DFT results

[r2SCAN meta-GGA] FeNi5Al2 (I4/mmm, #139): density = 7.459 g/cm³, mean distance to the nearest neighbour = 2.490 Å, lattice constant a = 5.131 Å, lattice constant c = 6.820 Å, mean distance from the Fe site to its 12 nearest neighbours = 2.515 Å
[GGA-PBEsol] Mn2NiSi (I4/mmm, #139): density = 7.503 g/cm³, mean distance to the nearest neighbour = 2.400 Å, lattice constant a = 3.975 Å, lattice constant c = 11.02 Å, mean distance from the Ni site to its 8 nearest neighbours = 2.420 Å
[HSE06+D3] COSe (R3m, #160): density = 2.310 g/cm³, mean distance to the nearest neighbour = 1.340 Å, lattice constant a = 6.644 Å, lattice constant c = 6.034 Å, mean distance from the Se site to its first shell of neighbours = 1.702 Å
[r2SCAN meta-GGA] KRbLiHgF6 (P42/mmc, #131): density = 5.022 g/cm³, mean distance to the nearest neighbour = 2.215 Å, lattice constant a = 5.934 Å, lattice constant c = 8.377 Å
[GGA-PBEsol] Fe8Au (Immm, #71), no spin (remark: doubtful: the cells may differ in a second way, such as a distortion that only some of them made, so their differences needn't come from the stated change): density = 11.13 g/cm³, mean distance to the nearest neighbour = 2.316 Å
[r2SCAN meta-GGA] V5In4 (I4/mmm, #139): density = 7.763 g/cm³, mean distance to the nearest neighbour = 2.743 Å, lattice constant a = 9.124 Å, lattice constant c = 3.669 Å, mean distance from the In site to its 14 nearest neighbours = 3.052 Å
[r2SCAN meta-GGA] MgCdScN (Pm, #6), Pm order with 33% unlike pairs: density = 4.499 g/cm³, mean distance to the nearest neighbour = 2.417 Å
[GGA-PBEsol] NaSeO4 (P-1): density = 3.192 g/cm³, mean distance to the nearest neighbour = 1.729 Å, lattice constant a = 5.042 Å, lattice constant b = 5.814 Å, lattice constant c = 6.304 Å, mean distance from the Na site to its 6 nearest neighbours = 2.436 Å
[r2SCAN meta-GGA] SnTiO3 (R-3c, #167): density = 5.946 g/cm³, mean distance to the nearest neighbour = 2.081 Å, lattice constant a = 5.547 Å, lattice constant c = 13.49 Å, mean distance from the Sn site to its 12 nearest neighbours = 2.774 Å
[HSE06 hybrid DFT] GaSeS (Pmna, #53): density = 4.046 g/cm³, mean distance to the nearest neighbour = 2.297 Å, lattice constant a = 6.208 Å, lattice constant b = 4.892 Å, lattice constant c = 9.770 Å, mean distance from the Ga site to its 5 nearest neighbours = 2.473 Å
[r2SCAN meta-GGA] Pt2CuAl (P2/m, #10): density = 14.07 g/cm³, mean distance to the nearest neighbour = 2.611 Å, lattice constant a = 4.392 Å, lattice constant b = 2.876 Å, lattice constant c = 4.813 Å, β of the conventional cell = 111.0 °
[GGA-PBEsol] NiO (I4/m): density = 5.992 g/cm³, mean distance to the nearest neighbour = 1.854 Å, lattice constant a = 6.719 Å, lattice constant c = 3.668 Å, mean distance from the Ni site to its 4 nearest neighbours = 1.887 Å; vs expt.: NiO (bunsenite, Fm-3m): density = 6.67 g/cm³